First-principles data

Q: What does r²SCAN+rVV10 give for a film of tetragonal ZnGeP$_2$(110) on cubic AlP(110)?
A: The work of separation is 2.12 J/m², the shortest distance across is 2.34 Å and the interface dipole is 0.18 eV.

Q: What does r²SCAN+rVV10 give for a film of cubic NdSe(100) on orthorhombic LaYO$_3$(001) (remark: this method failed a lab check: work of separation)?
A: The work of separation is 1.08 J/m².

Q: What does r²SCAN+rVV10 give for Pnma GeSe(001) on P-1 HfZrO4(001) [baddeleyite (001)]?
A: The work of separation is 0.49 J/m², the shortest distance across is 2.01 Å and the interface dipole is -0.01 eV.

Q: What does r²SCAN+rVV10 give for a film of orthorhombic ZrGe$_2$(021) on hexagonal PtSb(10$\bar{1}$0)?
A: The work of separation is 1.10 J/m², the shortest distance across is 2.67 Å and the contact potential is 0.01 eV.

Q: What does r²SCAN+rVV10 give for a film of rhombohedral InSe(0001) on rhombohedral Al$_2$O$_3$(0001)?
A: The work of separation is 0.37 J/m², the shortest distance across is 2.79 Å and the interface dipole is -0.29 eV.

Q: What does r²SCAN+rVV10 give for F-43m SiC(100) on Fm-3m LaP(100)?
A: The work of separation is 3.64 J/m², the shortest distance across is 1.84 Å and the interface dipole is 2.70 eV.

Task: estimate the r²SCAN+rVV10 result for a film of α2-Ti$_3$Al(0001) on cubic SrTe(100) (remark: this method failed a lab check: work of separation).
Answer: work of separation 1.32 J/m²

Q: What does r²SCAN+rVV10 give for a film of tetragonal KrF$_2$(112) on cubic BaSnO$_3$(110)?
A: The work of separation is 2.38 J/m², the shortest distance across is 1.95 Å and the interface dipole is 1.16 eV.